DFT results

At the MS0 level, SrSnS3 (R-3) (remark: doubtful) shows a hole mass (harmonic mean over directions) of 1.300 m_e.